DFT results

MgNi2Al (space group P4/mmm); PET-OMAD-S (machine-learned potential); elastic stiffness c44 93.34 GPa; Poisson's ratio (Hill) 0.335; polycrystalline P-wave velocity 5.808 km s⁻¹; transverse elastic wave velocity in the polycrystal 2.894 km s⁻¹; Debye characteristic temperature from elastic data 416.2 K
SrHfPt (space group P4/nmm); DFT-HSE06; V/N 27.5 A^3/atom
calcium silicon nitride (space group I4̄2d); evGW0@r2SCAN; calculated minimum direct energy gap 6.314 eV [lab value: CaSiN2 (orthorhombic, Pbca): optical gap = 4.16 eV (powder, diffuse reflection spectrum)]
KInH₂F₄ (space group I422); DFT-HSE06; calculated electronic band gap 4.58 eV